Computed values

Compound; System; Method; Mean distance to the nearest neighbour [Å]; Height between the outermost atoms [Å]; Distance from a replaced site to the nearest atom of the rest of the film [Å]
zirconium germanide (ZrGe3); slab cut parallel to the (001) plane, about 10 Å thick, with yttrium in place of the outermost zirconium; DFT-PBEsol; 2.591; 7.892; 2.880